DFT results

Within PBEsol on HSE06 geometries, an O vacancy (charge +2; 6.0 Å into the β-Ga2O3 from the interface; nearest its centre are Ga at 2.2 Å, Ga at 2.3 Å and Ga at 2.3 Å) in a stack of amorphous Al₂O₃ film on a β-Ga₂O₃(2̄01) substrate (remark: atoms' shifts narrowly missed their lab check; one small model of the interface; the glass has partly ordered) is found to have an initial-state contribution to the defect-induced O 1s binding-energy shift ΔEB, averaged over 2 atoms at a distance of 3.0 Å from the defect center of 0.56 eV, a defect-induced initial-state Ga 2p core-level shift for one atom 3.1 Å from the defect center of 0.31 eV, a defect-induced initial-state O 1s core-level shift for one atom 3.2 Å from the defect center of 0.37 eV and a defect-induced initial-state Ga 2p core-level shift for one atom 3.4 Å from the defect center of 0.47 eV.